Within r²SCAN-L, GaAl4PAs4 [Imm2] (same cell size and shape as InAl4PAs4) is found to have a calculated band gap of 1.60 eV. Within HSE06+D3(BJ), C7H5NS5 [P-1] (remark: doubtful: the cells may differ in a second way, such as a distortion that only some of them made, so their differences needn't come from the stated change) is found to have an electron effective mass of 1.51 m_e. Nb3Si5C8 [P3m1] was studied in PET-OMAD-S (machine-learned potential), where its bulk modulus equals 198 GPa. Within GGA-PBEsol, the Ir-Co-Al compound Ir5CoAl4 [P4/mmm] (+1% equibiaxial strain in (001)) is found to have a volume of 13.3 Å³/atom.